r2SCAN meta-GGA run on Pt2RbF11 in Ibam finished: average Bader volume of Rb = 27.2 Å³, average Bader volume of Pt = 11.3 Å³, average Bader volume of F = 15.6 Å³
r2SCAN meta-GGA run on NaYbP2O7 in P21/c finished: formation energy relative to the convex hull = 4 meV atom⁻¹, cohesive energy = 5.47 eV atom⁻¹, D_calc = 4.09 g cm⁻³, ΔHf (incl. SOC) = -2.780 eV atom⁻¹
r2SCAN meta-GGA run on Ni2Te3 in R-3c finished: EFG tensor eigenvalue Vzz for Ni = -0.13 ×10²¹ V/m², electric field gradient asymmetry η at the nickel nucleus = 0.00, absolute value of the nuclear quadrupole coupling constant of nickel = 0.513 MHz, highest ν_NQR(Ni) = 0.256 MHz, EFG tensor eigenvalue Vzz for Te = -22.4 ×10²¹ V/m², electric field gradient asymmetry η at the tellurium nucleus = 0.08
r2SCAN meta-GGA run on Ca6Zn5Al in Cmmm finished: position of the reflectivity dip = 650 nm, reflectance R(λ_dip) = 45 %